Compound & Space group & Method & Bulk modulus K [GPa] \\
\hline
LaNiIrGa2 & P4/nmm & r²SCAN & 122 \\